Computed values

Ba2GaSe (space group Cmcm), (001) surface, 9.1 Å film by vdW-DF-cx → work function φ 1.45 eV
Ti2Ta4Nb (space group P-1), (010) surface, 18.3 Å film by HSE06 → work function φ 4.01 eV
cesium tantalum bromide (Cs₂TaBr₆) (space group No. 225), (110) face, 15.1 Å thick film by r2SCAN+SOC → work function φ 3.85 eV
calcium rhodium indium germanide (Ca₃RhIn₃Ge₂), (101̄0) thin film, thickness t ≈ 13 Å (ordered-cell indices), Sr substitution at the outermost Ca sites by LDA → work function φ 2.38 eV
zirconium copper arsenide (Zr₆CuAs₂) (space group No. 189), (101̄0) face, 12.8 Å thick film by PBEsol → work function φ 3.72 eV
Ta-Mo compound Ta₆Mo (space group No. 148), (101̄0) face, 10.5 Å thick film by HISS → work function φ 4.45 eV
InZrSeS (space group No. 160), (112̄0) face, 7.2 Å thick film by PBEsol → work function φ 4.22 eV
Pt-Pd-Zn compound Pt₃Pd₂Zn₄ (space group No. 164), (101̄1) face, 10.1 Å thick film by PBEsol → work function φ 4.56 eV